Simulation summary

K2CdPbO4 (space group P2/m) by r2SCAN -> mean distance from K to its 6 nearest neighbours 2.727 Å
K3Ag5F8 (space group Amm2) by r2SCAN -> mean distance from K to its 6 nearest neighbours 2.535 Å